Calculated properties

Within HSE, ordered TiSi₀.₂₅Ge₀.₇₅Te in I4̄2m, no. 121 is found to have a calculated energy band gap of 0.0 eV.
Within HSE, Pb₂SBr₂ in R3̄m, no. 166 is found to have a calculated energy band gap of 2.2 eV.
Pb2CdSn3Te6 in C2/m was studied in MS0, where its calculated energy band gap equals 0.0 eV.
Within B1WC, Ge₃S₅Se in Cm, no. 8 is found to have a calculated energy band gap of 1.0 eV.
Within sX-LDA, PbSe₂ (lead diselenide) in Pnnm, no. 58 is found to have a calculated energy band gap of 0.5 eV.
Within HSE12s, CaLaS₂ in P4/mmm, no. 123 is found to have a calculated energy band gap of 0.0 eV.
Within HSE12, BeZn₂CdSeTe₃ in Pm, no. 6 (under 8 GPa pressure) is found to have a calculated energy band gap of 2.3 eV.
Within DD-RSH-CAM, Ba₂GaO₃Cl in P4/nmm, no. 129 is found to have a calculated energy band gap of 5.0 eV.
Within rev-vdW-DF2, Pd₂CuZn₆ in P6̄2m, no. 189 is found to have a calculated energy band gap of 0.0 eV.
NaSc₂BiO₆ in R3, no. 146 (under 16 GPa pressure) was studied in LAK, where its calculated energy band gap equals 3.0 eV.
PtCuPSe₂ in Cmc2₁, no. 36 (keeping the PtCuPS₂ lattice) was studied in r²SCAN, where its calculated energy band gap equals 0.0 eV.
CdZrO3 in Pnma was studied in evGW@r²SCAN, where its calculated energy band gap equals 4.2 eV.
Within HSE, Sc₆LiCd₂Ga₃ in Immm, no. 71 is found to have a calculated energy band gap of 0.0 eV.
Experiment gives BaSnS2 (monoclinic, P21/c) a band gap of 2.4 eV. BaSnS₂ in P2₁/m, no. 11 was studied in HSE, where its calculated energy band gap equals 1.2 eV.
Within HSE, Be2GeTiP4 in I-4 (on the lattice of Be2GeSiP4) is found to have a calculated energy band gap of 1.5 eV.
Within r²SCAN+SOC, Hf₂TiRuN₄ in P2/m, no. 10 is found to have a calculated energy band gap of 0.0 eV.